DFT results

r2SCAN on r2SCAN+rVV10 geometries gives a surface Mo atom (bonded to 10 Mo, and to P and Cl of the adsorbate; 0.1 Å above the adsorbate-free surface's top heavy atom) beside reacted PCl3 (split into P (on Mo) and 3 × Cl (on Mo)) on bare Mo(110) (coverage 0.89 per nm²) (remark: other products may be lower) a ground-state QTAIM charge of Mo of 0.30 e and a net Bader charge of the core-ionized molybdenum atom, core-hole charge included of -0.15 e.